DFT results

gas-phase formation of Ru(C2H5)Cl3 and Zn(C2H5)Cl from RuCl4 and Zn(C2H5)2 via ligand exchange by ωB97X-D3(BJ) -> d(Zn–Cl) of the new bond in the second product 2.11 Å, MBO of the newly formed Zn–Cl bond in product 2 1.02, Hirshfeld partial charge q(Zn) in the second product 0.50 e
NH$_2$OH + GeH$_3$(GeH$_3$) → GeH$_3$(ONH$_2$) + GeH$_4$ (in water), undissociated molecules at 1 mol/L in pure water, no explicit solvent by ωB97M-V/SMD//B3LYP-D4 (remark: checked against only a few measurements) -> Gibbs free energy of reaction at 25 °C 11.5 kJ mol⁻¹, reaction electronic energy 17.9 kJ mol⁻¹
clean, 2×1-reconstructed (001) face of silicon, band of the twist of SiH2 bonded to C and Ge (mixed with the rock of CH3 bonded to Si; one mode per cell) at the reacting site after the step SiH3CH3(g) → SiH2CH3* + H* (at neighbouring atoms of two dimers in one row (bare Si and bare Ge)), 2.4 nm² cell by r²SCAN+rVV10 (remark: not checked against measurements; the product may have lower forms) -> infrared intensity I$_⊥$ (per cell, field perpendicular to the surface plane) 0.0 km/mol
ScAl (Pm-3m), free-standing (110) slab, 0.95 nm thick,, 4 atomic layers by DFT (r2SCAN) -> relaxed interlayer spacing d_1,2 (layers numbered from the top) 2.395 Å, relaxed interlayer spacing d_2,3 (layers numbered from the top) 2.482 Å, relaxed interlayer spacing d_3,4 (layers numbered from the top) 2.395 Å